According to r2SCAN+U, Mn2FeCl6 (space group P-421m) (remark: the magnetic order is undecided) has a magnetic moment of 0.0 μB per atom.
According to GGA-PBE, Cs3MoF6 (space group P-31m, trigonal) has a formation energy of -2.6 eV per atom.
According to r2SCAN+U, CaCrF4 (space group P4/mcc, tetragonal) has a volume of 14 Å³ per atom.
At the r²SCAN level, LuCu2Si2 (space group I4/mmm) shows a bulk modulus of 129 GPa.
At the r²SCAN level, MgPtH6 (space group R-3, rhombohedral) shows a calculated band gap of 3.0 eV.
According to r2SCAN+rVV10, BiHg3I3 (space group P31m, trigonal) has a formation energy of -0.2 eV per atom.
At the r²SCAN level, Ni3Fe3O8 (space group C2/m, monoclinic) shows a calculated least direct gap of 0.44 eV.
According to r2SCAN+rVV10, MgHgTe2 (space group Pmc21, orthorhombic) has a shear modulus of 13 GPa and a Young's modulus of 34 GPa.
According to r2SCAN+U+rVV10, NaCrPO4 (space group I-4) (remark: the magnetic order is undecided) has a largest atomic moment of 3.07 μB, a magnetisation of 0.50 T and a lead of parallel spins over the best other order of 0.0 meV per magnetic atom.
At the HSE level, Rb2WBr6Cl (space group I41/amd) shows a calculated band gap of 1.1 eV.
At the r²SCAN level, Na2Si3O7 (space group C2/c) shows a volume of 10 Å³ per atom.
At the GGA-PBE level, YHSe (space group P63/mmc, hexagonal) shows a formation energy of -1.4 eV per atom.
At the r2SCAN+rVV10 level, CsLi3Cl4 (space group I-4m2, tetragonal) shows a magnetic moment of 0.0 μB per atom.
At the r²SCAN level, MgZrNi2Bi2 (space group P-4m2, tetragonal) shows a magnetic moment of 0.0 μB per atom.
At the the RPA on formation and cohesion (on PBEsol's orbitals) level, Rb2SeCl6 (space group Fm-3m, cubic) shows a cohesive energy by the RPA of 2.38 eV per atom and a formation energy by the RPA of -1.26 eV per atom.
According to GGA-PBE, Al2V4O13 (space group C2, monoclinic) has a formation energy of -2.5 eV per atom.